Computed values

When tetragonal K₂CaCl₄ (space group No. 139) is calculated with MS-B86bl, the heat of formation is -2.14 eV atom⁻¹.